We ran MS-B86bl on TiFeCoSi (space group F-43m) (-0.75% biaxial strain in the (001) plane) and found that its density of states within about 0.2 eV of the Fermi level is 0.434 states/eV per atom, its mean Fermi velocity is 2.515 10⁵ m/s, its spin polarisation near the Fermi level is 100 %, its largest spin moment on one atom is 0.688 μB, its energy relative to the unstrained cell is 1.151 meV/atom and its mean in-plane stress, positive in tension is -1.920 GPa.

We ran PBEsol on WZrTa2C3 (space group R3m, no. 160) and found that its density of states within about 0.2 eV of the Fermi level is 0.428 states/eV per atom, its shear modulus (Hill average) is 125.1 GPa, its Young's modulus (Hill average) is 327.3 GPa, its elastic constant C11 is 483.6 GPa, its elastic constant C12 is 162.1 GPa and its elastic constant C13 is 197.5 GPa.

When NiCuHf2 (space group Amm2, no. 38) is calculated with HSE12s, the density of states within about 0.2 eV of the Fermi level is 0.739 states/eV per atom and the mean Fermi velocity is 2.652 10⁵ m/s.

We ran r2SCAN-L on TiZrTaSe6 (space group P3m1) (+1.5% biaxial strain in the (0001) plane, other dimensions held) and found that its density of states within about 0.2 eV of the Fermi level is 0.405 states/eV per atom.

We ran r2SCAN on GaRuY (space group P-62m, no. 189) and found that its density of states within about 0.2 eV of the Fermi level is 0.719 states/eV per atom.

We ran HSE06 on CoFeTa4 (space group I422, no. 97) (+1.5% shear strain between [110] and [001]) and found that its density of states within about 0.2 eV of the Fermi level is 0.655 states/eV per atom, its energy relative to the unstrained cell is 0.734 meV/atom and its shear stress is 1.017 GPa.

We ran PBEsol on AuPtRhZr (space group Pmmm, no. 47) and found that its density of states within about 0.2 eV of the Fermi level is 0.113 states/eV per atom.

We ran vdW-DF3-opt2 on YPdAl5 (space group P4/mmm) and found that its density of states within about 0.2 eV of the Fermi level is 0.317 states/eV per atom.

When body-centered cubic K (-1% biaxial strain in the (001) plane) is calculated with r2SCAN+rVV10, the density of states within about 0.2 eV of the Fermi level is 0.699 states/eV per atom, the mean Fermi velocity is 8.914 10⁵ m/s, the energy relative to the unstrained cell is 0.193 meV/atom and the mean in-plane stress, positive in tension is -0.026 GPa.

We ran HSE06 on NiAs-type AlAs (+1% uniaxial strain along [0001]) and found that its density of states within about 0.2 eV of the Fermi level is 0.158 states/eV per atom, its mean Fermi velocity is 7.130 10⁵ m/s, its energy relative to the unstrained cell is 0.745 meV/atom and its uniaxial stress, positive in tension is 1.318 GPa.

When AlCdRhIr (space group F-43m, no. 216) is calculated with LDA+SOC, the density of states within about 0.2 eV of the Fermi level is 0.317 states/eV per atom, the mean Fermi velocity is 7.129 10⁵ m/s, the shear modulus (Hill average) is 76.92 GPa, the Young's modulus (Hill average) is 206.5 GPa, the elastic constant C11 is 296.1 GPa and the elastic constant C12 is 179.2 GPa.

When PbNi2Pt (space group I-4m2, no. 119) is calculated with HSE06, the density of states within about 0.2 eV of the Fermi level is 0.427 states/eV per atom and the mean Fermi velocity is 6.256 10⁵ m/s.